compound; case; method; remark; removal energy at the easiest site found, with any ligands taken from the surface [eV]
F-modified AlN(0001) surface (3 F per 4 top Al) after exchanging 3.0 N per nm² for 3 F each; removal of one surface atom as AlF3(g), 1.00 nm² slab cell; rev-vdW-DF2//r²SCAN+rVV10; "not checked against measurements; a rebuilt layer, which a real surface needn't reach; an upper bound; the polar slab has an unscreened field"; 2.36
rearranged bare monoclinic ZrO2(001) after replacement of 2.8 O/nm² with 2 Br each; removal of one surface atom as ZrBr4(g), 1.07 nm² slab cell; RPBE//r²SCAN+rVV10; "not checked against measurements; a rebuilt layer, which a real surface needn't reach; an upper bound"; 1.26
diamond(100)-(2×1), with one H on each dimer atom, after replacing 11.9 H per nm² by Cl; removal of one surface atom as CCl4(g), 1.01 nm² slab cell; RPBE//r²SCAN+rVV10; "not checked against measurements; an upper bound"; 0.28
O-covered (23.0 per nm²) rearranged C54-TiSi2(001), starting from the bare surface; removal of one surface atom as TiO2(g), 1.57 nm² slab cell; rev-vdW-DF2//r²SCAN+rVV10; "not checked against measurements; a rebuilt layer, which a real surface needn't reach; an upper bound"; 8.93
initially clean NiSi(010) (Pnma setting, b the shortest axis) after adsorption of 7.1 N/nm²; removal of one surface atom as Ni(g), 1.13 nm² slab cell; RPBE//r²SCAN+rVV10; "not checked against measurements; a rebuilt layer, which a real surface needn't reach; an upper bound; the starting surface has a lower form"; 5.63
GaN(0001), with three F for every four top Ga atoms, after adsorbing 7.6 HF per nm²; removal of one surface atom as NH3(g), 1.05 nm² cell; rev-vdW-DF2//r²SCAN+rVV10; "not checked against measurements; a rebuilt layer, which a real surface needn't reach; an upper bound; the polar slab has an unscreened field"; 1.90
initially clean ZrN(100) after adsorption of 9.5 I atoms per nm²; removal of one surface atom as ZrI(g), 0.84 nm² slab cell; RPBE//r²SCAN+rVV10; "not checked against measurements; an upper bound"; 5.13
initially bare cubic TaN(100), after replacing 7.8 N per nm² by 2 O each; removal of one surface atom as NO(g), 0.77 nm² cell; rev-vdW-DF2//r²SCAN+rVV10; "not checked against measurements; a rebuilt layer, which a real surface needn't reach; an upper bound; r2SCAN+rVV10's magnetism here may be an artefact; the slab may be too thin; the starting surface has a lower form"; 8.90
Ge(110):H, one H on each top Ge atom, after substituting Br for 8.8 H per nm²; removal of one surface atom as GeBr4(g), 1.36 nm² slab cell; r²SCAN+rVV10; "not checked against measurements; a rebuilt layer, which a real surface needn't reach; an upper bound"; 3.63
I-covered Al(100) at a coverage of 12.6 I atoms/nm², starting from the clean surface; removal of one surface atom as AlI(g), 1.27 nm² slab cell; r²SCAN+rVV10; "not checked against measurements; a lower structure may exist; a rebuilt layer, which a real surface needn't reach; an upper bound; its electronic state is in doubt; may include the layer's own relaxation"; 1.25
clean (110) surface of rutile-phase GeO2 following HCl adsorption to a coverage of 5.6 molecules/nm²; removal of one surface atom as H2O(g), 1.07 nm² slab cell; rev-vdW-DF2//r²SCAN+rVV10; "not checked against measurements; an upper bound; sensitive to the slab's thickness"; 0.88
hydroxylated MgO(111), with 13.1 bridging OH per nm², after adsorbing 8.7 HCl per nm²; removal of one surface atom as MgCl2(g), 0.92 nm² cell; rev-vdW-DF2//r²SCAN+rVV10; "not checked against measurements; a rebuilt layer, which a real surface needn't reach; an upper bound"; 2.43